We ran DFT (PBEsol) on the (010) surface plane of CdHg2Zn2Se5 [Imm2] (4.2 Å film) and found that its calculated minimum direct band gap is 1.373 eV.
When the (11-20) surface plane of ZnAlAsS [R3m] (5.9 Å film) is calculated with N12, the IP is 5.31 eV.
When Cs4BeP2 [R-3m] is calculated with PBE0+SOC, the C44 is 4.97 GPa, the ν_VRH is 0.301, the longitudinal wave velocity of the polycrystalline aggregate is 2.605 km/s, the S-wave velocity of the polycrystalline material is 1.389 km/s and the θ_D^el is 134.2 K.
We ran DFT-LDA on the (010) surface plane of PdNiTe [Pnma] (3.7 Å film) and found that its IP is 4.61 eV.
When a neutral Si vacancy in Co3Si [Fm-3m] (32-atom cell) is calculated with r2SCAN meta-GGA, the near-Fermi-level density of states (DOS, window half-width ≈ 0.4 eV) is 0.636 states/eV per atom, the degree of spin polarisation around E_F is -42.87 %, the total spin magnetic moment of the cell is 35.03 μB and the largest single-site spin moment (m_max) is 1.885 μB.
We ran optPBE-vdW on the (10-10) surface of Y2FeCo3 [P63/mmc] (8.8 Å film) and found that its near-Fermi-level density of states (DOS, window half-width ≈ 0.2 eV) is 1.141 states/eV per atom, its degree of spin polarisation around E_F is -50.84 % and its largest single-site spin moment (m_max) is 2.201 μB.
When Sn_Pb (site 4 of 4) in Pb7S5Se2 [C2/m] (1 in 21) is calculated with vdW-DF-cx, the calculated widest DOS gap near the Fermi level E_F is 0.354 eV and the calculated E_gap (HOMO-LUMO) is 0.354 eV.
We ran optPBE-vdW on S_Br (site 1 of 2) in Tl2PdFBr3 [Amm2] (1 in 12) (remark: doubtful: the moment doesn't fit the electron count, so bands are partly filled on this k-mesh) and found that its total spin magnetic moment of the cell is 0.630 μB and its largest single-site spin moment (m_max) is 0.214 μB.
We ran PBEsol+DMFT on Zr_Ca in CaCo4P2 [P42/mnm] (1 in 4) and found that its largest local d moment surviving at long times in the paramagnet is 0.240 μB and its largest instantaneous d-electron local moment is 1.422 μB.
When Y4Ir2Pd [C2/m] is calculated with DFT (PBEsol), the near-Fermi-level density of states (DOS, window half-width ≈ 0.4 eV) is 0.528 states/eV per atom.
When the (110) surface plane of NaCaP [F-43m] (4.7 Å film) is calculated with r2SCAN meta-GGA, the electron affinity χ is 2.19 eV.
We ran r2SCAN meta-GGA on the (11-20) surface of SrAuAs [P-6m2] (8.9 Å film) and found that its electron affinity χ is 3.32 eV.
We ran DFT (PBEsol) on Hf5ZrC3O2 [P1] and found that its enthalpy of formation is -1.60 eV/atom.
We ran HISS on the (101) surface plane of Rh4CoAl5 [P4/mmm] (11.6 Å film) and found that its calculated electronic band gap is 0.00 eV.
When the (11-20) surface plane of Nb3VN4 [P3m1] (4.7 Å film) is calculated with HSE12+SOC (remark: doubtful: it includes the strain energy of another functional's geometry), the surface energy γ is 1.21 J m⁻².
When the (11-20) surface of NaLi2LaP2 [P-3m1] (4.3 Å film) is calculated with DFT (PBEsol), the calculated minimum direct band gap is 1.316 eV.
When TiAg2F8 [P-3m1] is calculated with DFT-LDA, the near-Fermi-level density of states (DOS, window half-width ≈ 0.4 eV) is 0.217 states/eV per atom.
We ran r²SCAN+SOC on the (010) surface of Ba3Sr2Pd [Immm] (9.3 Å film) (remark: doubtful: it includes the strain energy of another functional's geometry) and found that its surface energy γ is 0.35 J m⁻².
We ran r2SCAN meta-GGA on Mo substituting for Nb in NbAs2 [C2/m] (1 in 16) and found that its lattice parameter a is 9.350 Å, its lattice parameter b is 3.422 Å, its c-axis lattice parameter is 7.822 Å, its average nearest-neighbor distance at the 11-coordinate dopant site is 2.838 Å and its lattice volume change on a per-atom basis is -0.403 %.
When Sb_Pd (site 2 of 2) in Ba2CaPd3O6 [Fmmm] (1 in 6) is calculated with HISS, the calculated widest DOS gap near the Fermi level E_F is 3.504 eV, the calculated E_gap (HOMO-LUMO) is 3.504 eV, the total spin magnetic moment of the cell is 1 μB and the largest single-site spin moment (m_max) is 0.742 μB.
When the (111) surface plane of YbPb3 [Pm-3m] (11.1 Å film) is calculated with r2SCAN meta-GGA, the average nearest-neighbor distance is 3.323 Å, the film thickness measured between the outermost atomic centers is 8.493 Å and the shortest interatomic distance is 3.262 Å.
We ran optPBE-vdW on the (110) surface of Ba3LaO4 [Pmn21] (11.5 Å film) and found that its workfunction is 2.44 eV.
When the (100) surface plane of Al2BP3 [Imm2] (3.6 Å film) is calculated with HSE06 hybrid DFT, the average nearest-neighbor distance is 2.031 Å, the film thickness measured between the outermost atomic centers is 2.059 Å and the shortest interatomic distance is 1.883 Å.
When ScNb2B4 [Immm] is calculated with optB88-vdW, the near-Fermi-level density of states (DOS, window half-width ≈ 0.2 eV) is 0.244 states/eV per atom.
When RbKCu2H4 [F-43m] is calculated with DFT-LDA (remark: doubtful), the m_e* is 0.36 mₑ.
We ran HISS on the (110) surface of Pt3Ni7 [Pmm2] (8.4 Å film) (remark: doubtful: the cells may be in different spin or electronic states, so their differences needn't come from the stated change) and found that its near-Fermi-level density of states (DOS, window half-width ≈ 0.2 eV) is 0.206 states/eV per atom, its degree of spin polarisation around E_F is 3.20 % and its largest single-site spin moment (m_max) is 1.486 μB.
When a neutral Zn vacancy in Mg3La4Zn [P4/mmm] (32-atom cell, from the pure elements) is calculated with DFT (PBEsol), the defect formation enthalpy ΔH_f is 1.26 eV.
We ran DFT (PBEsol) on BaGa2Ge2 [Cmcm] and found that its near-Fermi-level density of states (DOS, window half-width ≈ 0.2 eV) is 0.171 states/eV per atom, its shear modulus (VRH average) is 30.53 GPa, its E_VRH is 76.95 GPa, its ν_VRH is 0.260, its longitudinal wave velocity of the polycrystalline aggregate is 3.978 km/s and its S-wave velocity of the polycrystalline material is 2.264 km/s.
We ran DFT (PBEsol) on vanadium replacing niobium in Nb3Ru [Pm-3n] (1 in 24) and found that its substitution energy is 0.13 eV.
When the (100) surface plane of Nb2Au [P4/nmm] (6.7 Å film) is calculated with DFT-LDA (remark: doubtful: it includes the strain energy of another functional's geometry), the surface energy γ is 2.73 J m⁻².
When Au_Ni (next to 4 Co, 2 Fe, 2 Mn and 4 Ni) in MnFeCo2Ni4 [P-4m2] (1 in 16) is calculated with PBEsol+DMFT, the largest local d moment surviving at long times in the paramagnet is 3.474 μB and the largest instantaneous d-electron local moment is 3.649 μB.
When Ta6NbCo6 [R-3m] is calculated with r2SCAN meta-GGA, the C33 is 420.5 GPa, the C44 is 89.18 GPa, the ν_VRH is 0.292, the longitudinal wave velocity of the polycrystalline aggregate is 5.351 km/s, the S-wave velocity of the polycrystalline material is 2.899 km/s and the θ_D^el is 399.2 K.